Computed values

- rutile SnO2 (space group P42/mnm), Sn-site vacancy, charge -1, spin 1/2, about C1 symmetry, nucleus: Sn with 6 O at 2.04 to 2.09 Å, 4.13 Å from the atom with the most spin: r2SCAN on HSE06 geometries (remark: the state is in doubt; the isotropic part lacks core polarization) isotropic ¹¹⁹Sn hyperfine coupling a 24.3 MHz, axial ¹¹⁹Sn hyperfine coupling b (A∥ = a + 2b) -1.71 MHz
- diamond cubic Si (space group Fd-3m), defect pair of a substitutional N impurity and a substitutional Sn impurity, charge 0, spin 1/2, about C3v symmetry, nucleus: Sn with 3 Si at 2.54 Å and 1 N at 2.84 Å, part of the defect and with the most spin: r2SCAN on HSE06 geometries (remark: the isotropic part lacks core polarization) isotropic ¹¹⁹Sn hyperfine coupling a -2212 MHz, axial ¹¹⁹Sn hyperfine coupling b (A∥ = a + 2b) -291 MHz
- InGaZnO4 (space group P2/m), defect pair of a Sn atom occupying an In lattice site and a Ga-site vacancy, Ga and Zn ordered in rows, charge -1, spin 1/2, on the In site with 6 O at a mean 2.19 Å, about C1 symmetry, nucleus: Sn with 6 O at 2.01 to 2.14 Å, part of the defect, 4.86 Å from the atom with the most spin: HSE06 (remark: the isotropic part lacks core polarization) isotropic ¹¹⁹Sn hyperfine coupling a 9.96 MHz, axial ¹¹⁹Sn hyperfine coupling b (A∥ = a + 2b) -0.41 MHz
- beta-Si3N4 (space group P63/m), Sn atom occupying a Si lattice site, charge -1, spin 1/2, about Cs symmetry, nucleus: Sn with 4 N at 2.03 to 2.11 Å, part of the defect and with the most spin: PBEsol on HSE06 geometries (remark: this charge is never the stable one; the isotropic part lacks core polarization) isotropic ¹¹⁹Sn hyperfine coupling a -11473 MHz, axial ¹¹⁹Sn hyperfine coupling b (A∥ = a + 2b) -151 MHz
- monoclinic ZrO2 (space group P21/c), Sn atom occupying a Zr lattice site, charge +1, spin 1/2, about C1 symmetry, nucleus: Sn with 7 O at 2.03 to 2.41 Å, part of the defect, 2.17 Å from the atom with the most spin: DD-PBE0 on HSE06 geometries (remark: the isotropic part lacks core polarization) isotropic ¹¹⁹Sn hyperfine coupling a 137 MHz, axial ¹¹⁹Sn hyperfine coupling b (A∥ = a + 2b) 5.15 MHz
- alpha-quartz SiO2 (space group P3221), Sn on Si's site next to interstitial O, charge +1, spin 1/2, about C1 symmetry, nucleus: Sn with 5 O at 1.88 to 2.24 Å, part of the defect, 2.2 Å from the atom with the most spin: r2SCAN on HSE06 geometries (remark: the isotropic part lacks core polarization) isotropic ¹¹⁹Sn hyperfine coupling a 77.7 MHz, axial ¹¹⁹Sn hyperfine coupling b (A∥ = a + 2b) 3.18 MHz
- Si2N2O (space group Cmc21), Sn on Si's site, charge -1, spin 1/2, about C1 symmetry, nucleus: Sn with 1 O at 2.02 Å and 3 N at 2.05 to 2.11 Å, part of the defect and with the most spin: DD-PBE0 on HSE06 geometries (remark: this charge is never the stable one; the isotropic part lacks core polarization) isotropic ¹¹⁹Sn hyperfine coupling a -13057 MHz, axial ¹¹⁹Sn hyperfine coupling b (A∥ = a + 2b) -194 MHz